Calculated properties

| Compound | Space group | Case | Functional | Remark | Result |
|---|---|---|---|---|---|
| C | - | isolated sheet, bilayer, 0° twist, C atop C | MS2 | doubtful | work function 4.05 eV |
| AlInB4P4As2 | P-4m2 | 1 + 1 superlattice | PW91 | doubtful: it includes the strain energy of another functional's geometry | energy of formation -0.07 eV per atom |
| Mg4S2SeTe | Pm | - | PW91 | - | calculated band gap 1.95 eV |
| CuCo | P4/mmm | 1/1 superlattice | EAM (force field) | - | bulk modulus 147 GPa |
| Zn2TeSe | P3m1 | - | DFT (LDA) | - | mean electron mass 0.09 electron masses |
| Ga3In3P5As | Cm | 1/1 superlattice | GFN1-xTB (tight binding) | - | volume 24.2 Å³ per atom |
| Ga2SeS | - | isolated sheet, bilayer, 0° twist, Se atop Ga | DFT (LDA) | doubtful | ionization potential 5.93 eV |
| PdGe | P63/mmc | - | SCAN | doubtful: it includes the strain energy of another functional's geometry | energy of formation -0.43 eV per atom |
| TeO3 | R-3c | - | DFT-r2SCAN | - | mean electron mass 0.50 electron masses |
| PdPtSiGe | Pmc2_1 | 1/1 superlattice | DFT-PBE | - | volume 16.0 Å³ per atom |
| CaLaPbSn5 | Pmm2 | 3 + 3 superlattice | DFT-PBEsol | - | density 7.625 g/cm³; mean distance to the nearest neighbour 3.324 Å; lattice constant a 4.739 Å; lattice constant b 4.748 Å; lattice constant c 28.45 Å; mean distance from Ca to its 12 nearest neighbours 3.341 Å |
| Hf3CN | R-3 | - | DFT-PBEsol | doubtful | energy of formation -1.18 eV per atom |
| SnZnO2 | P4mm | 1/1 superlattice | PBE+D3(BJ) | doubtful | hole mass (harmonic mean over directions) 1.013 m_e |
| CuCoTi2 | P4/nmm | - | DFT-PBE | - | volume 14.0 Å³ per atom |
| GaBP2O8 | P-4 | 1 + 1 superlattice | DFT-PBEsol | - | static permittivity 5.2 |
| InCuNi | P3m1 | - | PET-OMat-S (machine-learned potential) | - | volume 15.5 Å³ per atom |